Computed values

crystal; case; theory; remark; electron work function [eV]
Ca2CuO2Br2; isolated sheet; DFT (PBE); -; 5.68
MnPS3; sheet; DFT (PBEsol); "not the ground state; doubtful"; 5.11
Fe2STe; isolated sheet, uniaxial strain ε_yy = +2.4%, y in-plane and ⊥ shortest lattice vector; WC; doubtful; 4.33
TiReS2Se2; isolated sheet; DFT-LDA; doubtful; 5.77
CeOTe; isolated sheet; DFT (PBEsol); doubtful; 5.36
Nb3Cl8; sheet; DFT (PBE); -; 4.42
HfSnSe2Te2; isolated sheet; rev-vdW-DF2; doubtful; 5.30
VSTe; isolated sheet; DFT (PBE); doubtful; 4.53